Simulation summary

1. ordered Cd0.125Mg0.875S0.75Se0.25 [P3m1, no. 156], +2% biaxial strain in the (0001) plane: DFT (PBEsol) theoretical band gap 2.27 eV
2. Al7PSb6 [I-4m2, no. 119]: r2SCAN+rVV10 theoretical band gap 1.13 eV
3. Al7NiRh2Ru4 [C2/m, no. 12]: HISS theoretical band gap 0.00 eV
4. MgF2 [Cmce]: WC theoretical band gap 6.96 eV [experiment: MgF2 (P42/mnm): band gap 12.0 eV]
5. Ag2SmZn [C2/c, no. 15]: r2SCAN meta-GGA theoretical band gap 0.00 eV
6. Ag2CuAsS4 [C2]: M06-SX theoretical band gap 1.64 eV
7. Ga2LaSi2 [P-3m1, no. 164]: HSE06 hybrid DFT theoretical band gap 0.00 eV
8. Ba2Hf2O8Zr [C2/m, no. 12]: evGW0@PBEsol theoretical band gap 6.09 eV
9. Sc2TiO3 [P-3m1]: r2SCAN meta-GGA theoretical band gap 0.00 eV
10. BiCa4PS [I4mm, no. 107], at 1 GPa: HSE06 hybrid DFT theoretical band gap 1.45 eV
11. MnPt9Ta2 [P4/mmm, no. 123], on the lattice of Zr2MnPt9: PBEsol+DMFT theoretical band gap 0.00 eV
12. Al5InN6 [P3m1, no. 156]: r2SCAN meta-GGA theoretical band gap 1.86 eV
13. Co5MoPtTa [C2, no. 5]: r2SCAN meta-GGA theoretical band gap 0.00 eV
14. ordered CdS0.25Se0.5Te0.25 [I-42m, no. 121]: SCAN0 theoretical band gap 2.38 eV
15. Fe2IrPt3Rh3 [Cm, no. 8]: mBEEF (remark: not the ground state) theoretical band gap 0.00 eV
16. Co2W [C2/m, no. 12], at 6 GPa: HISS theoretical band gap 0.00 eV
17. Al3NiPdPtZr3 [P-6, no. 174]: TPSS theoretical band gap 0.00 eV
18. GeIn4Sb2Se [I-42m, no. 121]: HSE06 hybrid DFT theoretical band gap 0.22 eV
19. ordered CsPbI0.75Cl2.25 [Pm, no. 6], +3% biaxial strain in the (100) plane: M05-2X theoretical band gap 5.84 eV
20. B2CS [I-42d, no. 122]: DD-RSH-CAM theoretical band gap 2.33 eV
21. Rb2K2CdBi2 [R-3m], -1% biaxial strain in the (10-10) plane: HSE06 hybrid DFT theoretical band gap 0.83 eV
22. ordered Mg0.25Hg0.25Zn0.5S0.75Se0.25 [Cm, no. 8]: TASK theoretical band gap 2.29 eV
23. CrGa2NiRh4 [P4/mmm, no. 123]: DFT (PBEsol) theoretical band gap 0.00 eV
24. La2Ni3ZnSb4 [P-4m2], +1% uniaxial strain along [110], other dimensions held: HSE06 hybrid DFT theoretical band gap 0.00 eV